Computed values

Within r2SCAN, ThV2O7·2H2O (P-1) is found to have a high-frequency dielectric constant ε∞ of 3.63, an ionic dielectric constant of 7.47, a refractive index n of 1.91, a Δn of 0.100, a below-gap reflectance of 0.097 and an electronic polarisability of 21.1 Å³ per formula unit.
Within HSE06, orthorhombic BaCaMnSe3 (Cmcm, #63) is found to have a high-frequency dielectric constant ε∞ of 5.28, a refractive index n of 2.30, a Δn of 0.068, a below-gap reflectance of 0.155 and an electronic polarisability of 23.1 Å³ per formula unit.